When strontium copper silicide (SrCu3Si2) (P6/mmm) (same cell size and shape as SrPt3Si2) is calculated with DFT (r2SCAN), the density of states within about 0.2 eV of the Fermi energy is 0.403 states/eV per atom, the intraband plasma frequency ω_p (isotropic average) is 5.808 eV, the intraband plasma energy for polarisation parallel to the basal plane is 5.211 eV, the ω_p ∥ c is 6.848 eV, the ⟨ρλ⟩ (orientational average) is 11.21 10⁻¹⁶ Ω m² and the resistivity–mean free path product in the basal plane is 12.98 10⁻¹⁶ Ω m².
We ran PBEsol+D3(BJ) on strontium lead tin oxide (SrPbSn2O6) (R3) (uniaxial [0001] strain of -0.8%) and found that its strain energy is 0.298 meV per atom and its stress along the uniaxial loading direction (positive for tension) is -0.663 GPa.
When scandium calcium tin oxide (Sc2CaSnO6) (R3) is calculated with TASK, the electron effective mass m* is 0.85 m_e.
We ran hybrid DFT (HSE06) on InAlB2P4 (Pmm2) and found that its calculated E_g (direct) is 1.111 eV.
We ran r²SCAN+rVV10 on the Ta-Nb-Co-Al compound TaNbCo6Al4 (I4/mmm) ((001) biaxial strain, ε_∥ = -2.25%, ε_⊥ = 0) and found that its density of states within about 0.4 eV of the Fermi energy is 0.439 states/eV per atom, its strain energy is 20.36 meV per atom and its mean biaxial stress (tension positive) is -12.55 GPa.
When the Fe-Co-Pt-Ni compound FeCoPt2Ni4 (C222) is calculated with hybrid DFT (HSE06), the net magnetization is 1.24 μ_B/atom.
We ran hybrid DFT (HSE06) on Mg2AsP7 (P1) and found that its calculated E_g (direct) is 1.231 eV.
When scandium nickel fluoride (ScNiF6) (R-3) (pressure: 1.5 GPa) is calculated with DFT (r2SCAN), the net magnetization is 0.38 μ_B/atom.
When Sn4Se3S3 (P2/m) is calculated with r²SCAN-L (remark: doubtful: it includes the strain energy of another functional's geometry), the formation energy from the elements is -0.40 eV/atom.
We ran MACE-MPA-0 (machine-learned potential) on the Ti-Ta-Cu compound Ti2TaCu3 (P2/m) and found that its G_VRH is 43.18 GPa, its VRH Young's modulus is 116.7 GPa, its ν_H is 0.351, its longitudinal sound velocity v_l (polycrystalline) is 4.603 km s⁻¹, its S-wave velocity of the polycrystalline material is 2.207 km s⁻¹ and its Debye characteristic temperature from elastic data is 302.4 K.
When NaBaTi2O6 (P4/mmm) is calculated with DFT (r2SCAN), the formation energy from the elements is -2.90 eV/atom.
We ran DFT (r2SCAN) on Ga2Al2BP5 (R3m) (+1.5% (10-10) biaxial strain) and found that its calculated E_g is 0.99 eV.
We ran rVV10 on hafnium zirconium selenide (HfZrSe4) (C2/m) (remark: without LO-TO splitting) and found that its highest Γ-point phonon frequency is 225 cm⁻¹.
We ran r²SCAN+D4 on AlPO4 (Cmcm) and found that its calculated E_g is 6.23 eV. Experimentally, AlPO4 (phase not stated) has an optical gap of 8.1 eV.
We ran hybrid DFT (HSE06) on TiCd2 (P6/mmm) and found that its formation energy from the elements is 0.08 eV/atom.
We ran DFT (PBEsol) on cesium strontium chloride (Cs2SrCl4) (I4/mmm) and found that its calculated E_g is 4.89 eV.
When reidite (ZrSiO4) (I41/a) is calculated with DFT (LDA), the calculated E_g is 4.19 eV. Experiment gives ZrSiO4 (body-centred tetragonal, I41/amd) a band gap of 6.5 eV (approximate).
When tantalum vanadium nitride (TaV2N) (C2/m) is calculated with DFT (r2SCAN) (remark: without LO-TO splitting), the highest Γ-point phonon frequency is 710 cm⁻¹.
We ran PBEsol+D3(BJ) on Li10N3Br (P-6m2) (-1% (0001) biaxial strain) and found that its atomic volume is 12.3 Å^3/atom.
We ran DFT (r2SCAN) on Sr2Mg2PdPtSi4 (C222) (remark: without LO-TO splitting) and found that its highest Γ-point phonon frequency is 393 cm⁻¹.
When BaHgSe2 (Amm2) (+1% uniaxial strain along [100]) is calculated with DFT (PBEsol) (remark: without LO-TO splitting), the highest Γ-point phonon frequency is 231 cm⁻¹.
We ran SCAN+rVV10 on In6P5As (P-4m2) and found that its formation energy from the elements is -0.31 eV/atom.
We ran rev-vdW-DF2 on In2Al2PAs3 (P-4m2) (+2% biaxial strain in the (110) plane, other dimensions held) and found that its strain energy is 8.373 meV per atom and its mean biaxial stress (tension positive) is 2.500 GPa.
We ran r²SCAN+D4 on magnesium lutetium oxide (MgLu3O) (Pm-3m) (+2% (111) biaxial strain) and found that its calculated E_g is 0.00 eV.